Calculated properties

N occupying the oxygen site in amorphous 1:3:2 In-Ga-Zn oxide, originally fourfold-coordinated O site, 1.84 Å to Ga, 1.98 Å to Zn, 2.01 Å to Ga, 2.16 Å to Zn / r2SCAN meta-GGA (remark: a learned potential made the glass; not checked against measurements, and a related check on crystals missed; one site in one model) / transition level above valence band (+1/-1): 0.87 eV
amorphous In-Ga-Zn-O (In:Ga:Zn = 1:2:1), Zn atom (neighbours O at 1.89, 1.89 and 1.91 Å; H at 1.86 Å; nearest metal Zn at 3.04 Å; 1.86 Å from the defect) at an O vacancy holding two H (charge +1; as H2; the missing O was bonded to 2 In, 1 Ga and 1 Zn; nearest metals Zn at 2.3 Å, In at 2.3 Å, In at 2.5 Å, Ga at 2.5 Å and In at 3.3 Å) / HSE06 on r2SCAN geometries (remark: a learned potential made the glass; this form is never the stable one in HSE06) / net s spin on the atom (in its PAW sphere): 0.014 electrons / net p spin on the atom (in its PAW sphere): 0.030 electrons / net d spin on the atom (in its PAW sphere): 0.012 electrons